Calculations on Ru(CO)* on O-precovered Ru(0001), 11.8 O nm⁻² (1.02 nm² cell) with rev-vdW-DF2 (remark: this method missed its lab check on clean surfaces) yield a formation energy w.r.t. Ru(s) + CH4(g) + H2O(g) + H2(g) of 2.90 eV and an E_ads − E_ads(clean surface), positive if weaker of 0.64 eV. With optB88-vdW//rev-vdW-DF2, we obtain for Mo(CO)2(NO) adsorbed on the Mo(321) surface (remark: the same calculation in rev-vdW-DF2 missed its lab check; some starts fell apart, so it may be short-lived) a formation energy relative to Mo(s), CH4(g), H2O(g), NH3(g) and H2(g) of 1.55 eV. Calculations on CH3CH2CH2CH2 adsorbed on Ir(111) with rev-vdW-DF2 (remark: this method missed its lab check) yield an E_form using CH4 gas and H2 gas as references of 1.80 eV. With rev-vdW-DF2, we obtain for SiHF(ads) on TiSi2(021) (C49 structure, Si termination, a < c < b) (remark: this method missed its lab check) an energy of formation from HF(g), SiH4(g) and H2(g) of -1.72 eV. Calculations on atomic N adsorbed on Si-terminated MnP-type RhSi(011) (axes b < a < c) with rev-vdW-DF2 (remark: this method missed its lab check) yield an E_form using NH3 gas and H2 gas as references of 1.53 eV. Calculations on interstitial Cl in amorphous Ga-Zn oxide (Ga:Zn = 5:1) (at a site where it rests at charge -1 as a chloride ion, with Cl bonded to Ga at 2.28 Å, Ga at 2.60 Å, Fermi level at the conduction band minimum, against ½Cl2) with HSE06 (remark: a learned potential made the glass; not checked against measurements; one site in one model) yield a defect formation energy, q = -1 of -1.00 eV. With DD-PBE0, we obtain for interstitial O2 in amorphous Ga-Zn-O (Ga:Zn = 1:1) (at a site beside a void where it rests at charge 0 as a triplet O2 molecule, with O bonded to no metal, and O bonded to Zn at 2.39 Å, Fermi level at the conduction band minimum, against O2 gas) (remark: a learned potential made the glass; not checked against measurements, and a related check on crystals missed; without dispersion; one site in one model) a defect formation energy, q = 0 of 0.68 eV, a defect formation energy, q = -1 of -1.05 eV and a defect formation energy, q = -2 of -2.09 eV. Calculations on oxygen vacancy in amorphous mixed In–Zn oxide, metal ratio In:Zn = 1:2 (mean over 8 sites with 1 In + 3 Zn around the O site, Fermi level at the conduction band minimum, against ½O2) with HSE06 (remark: a learned potential made the glass; not checked against measurements) yield a defect formation energy, q = +2 of 2.69 eV. Calculations on SiCl adsorbed on Co/Si-terminated CoSi2(110) with rev-vdW-DF2 (remark: this method missed its lab check) yield an energy of formation from SiH4(g), HCl(g) and H2(g) of -1.75 eV. Calculations on nitrogen substituting for oxygen in amorphous InGaZnO4 with a low density of 5.53 g/cm³ (at an O site originally bonded to Ga at 1.85 Å, Zn at 1.87 Å, Zn at 1.97 Å, Fermi level at the conduction band minimum, against ½N2 and ½O2) with DD-PBE0 (remark: a learned potential made the glass; not checked against measurements, and a related check on crystals missed; one site in one model) yield a defect formation energy, q = +1 of 5.82 eV and a defect formation energy, q = -1 of 4.01 eV. Calculations on oxygen vacancy near the Al2O3/Al0.25Ga0.75N(0001) interface (3.9 Å into the amorphous Al2O3 from interface 2, the N face, (000-1), of Al0.25Ga0.75N against Al2O3, at a site bonded to 4 Al, Fermi level at the VBM of Al0.25Ga0.75N, against O2 molecules) with r²SCAN (remark: one site in one model; not checked against measurements) yield a formation energy (q = +1) of 4.20 eV and a formation energy (q = 0) of 6.95 eV. With r²SCAN, we obtain for nitrogen substituting for oxygen in amorphous Ga2O3 (at an O site originally bonded to Ga at 1.82 Å, Ga at 1.87 Å, Ga at 2.16 Å, Fermi level at the conduction band minimum, against ½N2 and ½O2) (remark: a learned potential made the glass; not checked against measurements, and a related check on crystals missed; a single hole may be bound too weakly; one site in one model) a defect formation energy, q = 0 of 4.56 eV. Calculations on tmm adsorbed on Al-terminated θ-CuAl2(001) (tmm: trimethylenemethane) with r²SCAN+rVV10//rev-vdW-DF2 (remark: the same calculation in rev-vdW-DF2 missed its lab check) yield an E_form using CH4 gas and H2 gas as references of 2.70 eV. Calculations on atomic hydrogen adsorbed on rhodium (111) with carbon preadsorbed at 4.0 atoms/nm² (1.01 nm² cell) with RPBE//rev-vdW-DF2 (remark: the same calculation in rev-vdW-DF2 missed its lab check on clean surfaces) yield an energy of formation from H2(g) of -0.28 eV and an E_ads − E_ads(clean surface), positive if weaker of 0.10 eV. Calculations on atomic H adsorbed on N-terminated ε-TaN(10-11) with r²SCAN+rVV10//rev-vdW-DF2 (remark: the same calculation in rev-vdW-DF2 missed its lab check) yield an energy of formation from H2(g) of -1.04 eV. Calculations on CH2OH adsorbed on Si-terminated NiSi2(111) with RPBE//rev-vdW-DF2 (remark: the same calculation in rev-vdW-DF2 missed its lab check) yield an energy of formation from CH4(g), H2O(g) and H2(g) of 1.37 eV. With rev-vdW-DF2, we obtain for Zn(dmap) adsorbed on Cu(111) (dmap: 1-dimethylamino-2-propoxide) (remark: this method missed its lab check) a formation energy relative to Zn(s), CH4(g), H2O(g), NH3(g) and H2(g) of 3.33 eV. Calculations on SiCl2N(C(CH3)(NCH3))(CH3) adsorbed on Sc/Si-terminated ScSi(010) (axes c < a < b) with RPBE//rev-vdW-DF2 (remark: the same calculation in rev-vdW-DF2 missed its lab check) yield a formation energy referenced to gas-phase CH4, NH3, SiH4, HCl and H2 of 2.43 eV. Calculations on Ti(NH2) on N/Ti-terminated TiN(100) with RPBE//rev-vdW-DF2 (remark: the same calculation in rev-vdW-DF2 missed its lab check) yield an energy of formation from Ti(s), NH3(g) and H2(g) of 1.03 eV. Calculations on V_O defect in amorphous In-Ga-Zn oxide, In/Ga/Zn = 5/1/6 (mean over 3 sites with 1 In + 3 Zn around the O site, Fermi level at the conduction band minimum, against ½O2) with HSE06 (remark: a learned potential made the glass; not checked against measurements; some of its traps are shallow in r2SCAN, and may ionise in a larger cell) yield a defect formation energy, q = 0 of 3.04 eV. With DD-PBE0, we obtain for one N atom replacing one O atom in amorphous In-Ga-Zn oxide (In:Ga:Zn atomic ratio 1:4:1) (at an O site originally bonded to Ga at 1.91 Å, Zn at 1.92 Å, In at 2.44 Å, Fermi level at the conduction band minimum, against ½N2 and ½O2) (remark: a learned potential made the glass; not checked against measurements, and a related check on crystals missed; a single hole may be bound too weakly; one site in one model) a defect formation energy, q = 0 of 4.37 eV. With HSE06, we obtain for interstitial F in amorphous In-Ga-Zn oxide (In:Ga:Zn = 3:1:2) (at a site where it rests at charge -1 as a fluoride ion, with F bonded to Zn at 2.06 Å, In at 2.11 Å, Fermi level at the conduction band minimum, against ½F2) (remark: a learned potential made the glass; not checked against measurements; one site in one model; includes a lasting rearrangement of the glass) a defect formation energy, q = -1 of -2.69 eV. With r²SCAN+rVV10//rev-vdW-DF2, we obtain for Al(iPr-amd)Cl adsorbed on Al/Ni-terminated NiAl(110) (iPr-amd: N,N'-diisopropylacetamidinate) (remark: the same calculation in rev-vdW-DF2 missed its lab check) a formation energy relative to Al(s), CH4(g), NH3(g), HCl(g) and H2(g) of 3.53 eV. Calculations on one F atom replacing one O atom in amorphous In-Ga-Zn oxide (In:Ga:Zn atomic ratio 2:1:1) (at an O site originally bonded to Zn at 1.91 Å, Zn at 1.95 Å, In at 2.18 Å, In at 2.28 Å, Fermi level at the conduction band minimum, against ½F2 and ½O2) with HISS (remark: a learned potential made the glass; not checked against measurements; one site in one model) yield a defect formation energy, q = +1 of -0.62 eV. Calculations on (N2)_i in amorphous In–Ga–Zn–O (In:Ga:Zn = 4:1:1) (at a site beside a void where it rests at charge 0 as an N2 molecule, with N bonded to no metal, and N bonded to no metal, Fermi level at the conduction band minimum, against N2 gas) with HSE06 (remark: a learned potential made the glass; not checked against measurements; without dispersion; one site in one model) yield a defect formation energy, q = 0 of 1.47 eV. With HISS, we obtain for interstitial H near the interface of nitrided SiO2 on 4H-SiC(11-20) (3.8 Å into the amorphous SiO2 from interface 2, bonded to 1 N at charge +1, bonded to 1 Si at charge -1, Fermi level at the VBM of 4H-SiC, against H2 molecules) (remark: one site in one model; its depth differs with its charge; not checked against measurements) a formation energy (q = +1) of -1.94 eV.